Nb6C5 (niobium carbide) (P3112, trigonal) by r²SCAN -> K_0 249 GPa
Bi2FO4Y (P4/mmm, tetragonal) by r2SCAN shifted to the HSE06 gap -> real part of the refractive index at 589 nm with the electric field perpendicular to c 2.22, refractive index at 589 nm for light polarized along c 2.29
BiBr2Cl (C2/m, monoclinic) by r2SCAN+rVV10 -> CBM effective mass 0.83 m₀
intermetallic Ag3Zn7Ga2 (P2/m, monoclinic) by r²SCAN -> formation energy per atom 0.06 eV atom⁻¹
intermetallic Ti2Nb10InSn3 (Pmmm, orthorhombic) by r²SCAN -> mass density 8.37 g/cm^3
intermetallic LaHg2 (P6/mmm, hexagonal) by r²SCAN -> stiffness matrix element C11 125 GPa, stiffness matrix element C12 48.8 GPa, stiffness matrix element C13 43.3 GPa, stiffness matrix element C33 53.1 GPa, stiffness matrix element C44 20.6 GPa
K3LiNp2S6 (potassium lithium neptunium sulfide) (C2/m, monoclinic) by r2SCAN+rVV10 -> largest sphere-integrated spin magnetic moment 2.93 μB
Ca2ZnIn (P4/mmm) by r²SCAN -> ρλ along the worst axis 26.0 ×10⁻¹⁶ Ω m²
SrLa4Al5 (P4/mmm) by r²SCAN -> Bader partial charge averaged over Sr sites 1.23 e, Bader partial charge averaged over La sites 1.10 e, Bader partial charge averaged over Al sites -1.13 e
WNi6Ag (P4/mmm) by r²SCAN -> K_0 216 GPa
intermetallic TbMgCo4 (F-43m, cubic) by r²SCAN -> imaginary part of the interband dielectric function at 3 eV 10, imaginary part of the interband dielectric function at 5 eV 8.3
AuHfN (I4/mmm) by r²SCAN -> Bader partial charge averaged over Au sites -0.60 e, Bader partial charge averaged over Hf sites 2.33 e, Bader partial charge averaged over N sites -1.73 e
C16H20O3 (P-1, triclinic) by r2SCAN+rVV10 -> formation energy per atom -0.21 eV atom⁻¹
C12H12N2Te2 (P-1, triclinic) by HSE06 -> computed VBM–CBM gap 2.14 eV
Rb2PaPu2S6 (C2/m) by r2SCAN+rVV10 -> m_h* (∥ a) 8.8 m₀
Au4AlP10 (gold aluminum phosphide) (R3m, rhombohedral) by r²SCAN -> elastic shear modulus 47.0 GPa, E 121 GPa, Poisson's coefficient ν 0.28, mass density 6.62 g/cm^3, bulk modulus (K) 93.2 GPa, A_U 0.67